First-principles data

Q: What does LDA give for the (110) surface of Pb2SSe (P4mm) (12.3 Å film) (remark: doubtful: it includes the strain energy of another functional's geometry)?
A: The surface energy σ is 0.27 J m⁻².

Task: estimate the PET-OMAD-S (machine-learned potential) result for the (100) surface of PdAuCu2Sn2 (I4mm) (4.0 Å film).
Answer: surface energy σ 1.08 J m⁻²